Simulation summary

formula, space group, measured, method, result
GeSe₂, No. 92, GeSe2 (amorphous): density = 4.22 g/cm³, DFT (r2SCAN), ρ 4.576 g/cm³; mean distance to the closest neighbouring atom 2.354 Å; a 6.228 Å; lattice parameter c 8.628 Å; average nearest-neighbor distance at the 2-coordinate Se site 2.378 Å
Na₈Se₃S, No. 221, -, DFT (r2SCAN), ρ 2.502 g/cm³; mean distance to the closest neighbouring atom 2.871 Å; a 6.699 Å; mean separation ⟨d⟩ between selenium and its 8 closest neighbors 2.916 Å; mean separation ⟨d⟩ between sulfur and its 8 closest neighbors 2.856 Å